Calculated properties

Within r2SCAN+SOC, Fe1 W3 in Fm-3m (remark: not the ground state) is found to have an electronic density of states near the Fermi level (within about 0.2 eV) of 0.582 states/eV per atom, a highest spin magnetic moment among all atomic sites of 2.537 μB and a max. abs. orbital moment on a single atom of 0.175 μB.
NbCr3 in Immm (on the lattice of VCr3) was studied in HSE06 hybrid DFT, where its electronic density of states near the Fermi level (within about 0.2 eV) equals 0.448 states/eV per atom and its Fermi-surface average of v<sub>F</sub> equals 6.551 10⁵ m/s.
Within BLYP, Hf4 Hg1 Pd1 in P4/mmm is found to have an electronic density of states near the Fermi level (within about 0.2 eV) of 0.732 states/eV per atom, a Hill shear modulus of 38.94 GPa, an isotropic Young's modulus in the Voigt–Reuss–Hill (VRH) scheme of 104.3 GPa, a single-crystal elastic constant C11 of 173.7 GPa, a single-crystal elastic constant C12 of 61.32 GPa and a single-crystal elastic constant C13 of 96.61 GPa.
Within HSE06 hybrid DFT, Ge3 Pb1 Si1 in Imm2 (+1.5% uniaxial strain parallel to [010]) is found to have an electronic density of states near the Fermi level (within about 0.2 eV) of 0.024 states/eV per atom, an E<sub>strain</sub> of 1.855 meV per atom and a uniaxial stress σ (positive in tension) of 1.535 GPa.
Within DFT (PBEsol), Ag1 Cu2 Sb1 Te4 in I-42m is found to have an electronic density of states near the Fermi level (within about 0.2 eV) of 0.277 states/eV per atom, a Hill shear modulus of 16.78 GPa, an isotropic Young's modulus in the Voigt–Reuss–Hill (VRH) scheme of 45.60 GPa, a single-crystal elastic constant C11 of 67.91 GPa, a single-crystal elastic constant C12 of 48.35 GPa and a single-crystal elastic constant C13 of 46.21 GPa.
Within TM, MnGa in Cmcm (+3.6% shear strain between [100] and [010]) is found to have an electronic density of states near the Fermi level (within about 0.2 eV) of 0.676 states/eV per atom, a Fermi-surface average of v<sub>F</sub> of 4.070 10⁵ m/s, a spin polarisation in the vicinity of the Fermi level of -34.31 % and a highest spin magnetic moment among all atomic sites of 3.151 μB.
Within DFT (PBEsol), Au1 Ba2 Cu1 in P6<sub>3</sub>/mmc (+0.75% uniaxial strain parallel to [1-100]) is found to have an electronic density of states near the Fermi level (within about 0.2 eV) of 0.662 states/eV per atom, an E<sub>strain</sub> of 0.239 meV per atom and a uniaxial stress σ (positive in tension) of 0.283 GPa.
Within r2SCAN meta-GGA, Cu2 La1 Mg1 in P6<sub>3</sub>/mmc (remark: doubtful: it relaxed to a cell whose proportions differ from the given one's by over 8%) is found to have an electronic density of states near the Fermi level (within about 0.2 eV) of 0.719 states/eV per atom.
Ca3 Cu2 Mg1 in P4/mmm (-1% isotropic strain within the (100) plane) was studied in LDA (VWN), where its electronic density of states near the Fermi level (within about 0.2 eV) equals 0.838 states/eV per atom.
Within r2SCAN+rVV10, ScTiPt4Al2 in P4/mmm is found to have an electronic density of states near the Fermi level (within about 0.2 eV) of 0.511 states/eV per atom.
Within DFT-LDA, Sr2PtZn in Amm2 is found to have an electronic density of states near the Fermi level (within about 0.2 eV) of 0.553 states/eV per atom, a Fermi-surface average of v<sub>F</sub> of 4.768 10⁵ m/s and an energy relative to the R3m phase of 3.65 meV per atom.
BaPdInZn2 in I4mm was studied in rev-vdW-DF2, where its electronic density of states near the Fermi level (within about 0.2 eV) equals 0.587 states/eV per atom.
Within HSE06 hybrid DFT, Al2 Pd3 Zn1 in P4/mmm is found to have an electronic density of states near the Fermi level (within about 0.2 eV) of 0.277 states/eV per atom, a Hill shear modulus of 58.34 GPa, an isotropic Young's modulus in the Voigt–Reuss–Hill (VRH) scheme of 155.6 GPa, a single-crystal elastic constant C11 of 195.8 GPa, a single-crystal elastic constant C12 of 142.5 GPa and a single-crystal elastic constant C13 of 128.4 GPa.
Ge1 Lu1 Te1 in P4/nmm (fixed ScGeTe cell) was studied in optB88-vdW, where its electronic density of states near the Fermi level (within about 0.2 eV) equals 0.472 states/eV per atom.
manganese aluminum in Pm-3m (+2% isotropic strain within the (111) plane) was studied in DFT-LDA, where its electronic density of states near the Fermi level (within about 0.2 eV) equals 1.086 states/eV per atom, its Fermi-surface average of v<sub>F</sub> equals 2.598 10⁵ m/s, its spin polarisation in the vicinity of the Fermi level equals -82.46 %, its highest spin magnetic moment among all atomic sites equals 1.788 μB, its E<sub>strain</sub> equals 11.08 meV per atom and its mean in-plane stress (negative in compression) equals 7.140 GPa. As measured, unstrained MnAl (τ, P4/mmm) has an ordered moment of 1.94 μB (for Mn).
Al2 Pd3 in I4/mmm was studied in r2SCAN+rVV10, where its electronic density of states near the Fermi level (within about 0.2 eV) equals 0.305 states/eV per atom.
Within HISS, HfNi3 in Pm-3m is found to have an electronic density of states near the Fermi level (within about 0.2 eV) of 0.134 states/eV per atom, a Hill shear modulus of 96.84 GPa, an isotropic Young's modulus in the Voigt–Reuss–Hill (VRH) scheme of 250.6 GPa, a single-crystal elastic constant C11 of 323.9 GPa, a single-crystal elastic constant C12 of 142.0 GPa and a single-crystal elastic constant C44 of 101.0 GPa.
Fe2Ni3Cu in P4/mmm was studied in DFT-LDA, where its electronic density of states near the Fermi level (within about 0.2 eV) equals 0.782 states/eV per atom, its spin polarisation in the vicinity of the Fermi level equals -32.16 % and its highest spin magnetic moment among all atomic sites equals 2.407 μB.
VRu2Si in Fm-3m was studied in HSE06 hybrid DFT (remark: not the ground state), where its electronic density of states near the Fermi level (within about 0.2 eV) equals 0.424 states/eV per atom, its spin polarisation in the vicinity of the Fermi level equals 99.37 % and its highest spin magnetic moment among all atomic sites equals 1.141 μB.
Ti<sub>2</sub>CSi MAX phase was studied in HSE12 (remark: doubtful), where its electronic density of states near the Fermi level (within about 0.2 eV) equals 0.253 states/eV per atom.
Within DFT (PBEsol), Ta3Nb in Fm-3m is found to have an electronic density of states near the Fermi level (within about 0.2 eV) of 1.366 states/eV per atom, a Fermi-surface average of v<sub>F</sub> of 5.658 10⁵ m/s, a Hill shear modulus of 62.73 GPa, an isotropic Young's modulus in the Voigt–Reuss–Hill (VRH) scheme of 170.5 GPa, a single-crystal elastic constant C11 of 284.4 GPa and a single-crystal elastic constant C12 of 160.1 GPa.
Mn1 Ni2 Pt1 in P4/mmm was studied in SCAN, where its electronic density of states near the Fermi level (within about 0.2 eV) equals 0.501 states/eV per atom, its Fermi-surface average of v<sub>F</sub> equals 4.863 10⁵ m/s, its spin polarisation in the vicinity of the Fermi level equals -9.91 % and its highest spin magnetic moment among all atomic sites equals 3.757 μB.
Within DFT (PBEsol), C2 Fe2 La1 in I4/mmm (+3% isotropic strain within the (001) plane) is found to have an electronic density of states near the Fermi level (within about 0.2 eV) of 0.578 states/eV per atom, an E<sub>strain</sub> of 17.40 meV per atom and a mean in-plane stress (negative in compression) of 8.232 GPa.
Within r2SCAN meta-GGA, Co2Fe3 in C2/m is found to have an electronic density of states near the Fermi level (within about 0.2 eV) of 0.440 states/eV per atom, a spin polarisation in the vicinity of the Fermi level of -38.23 % and a highest spin magnetic moment among all atomic sites of 2.854 μB.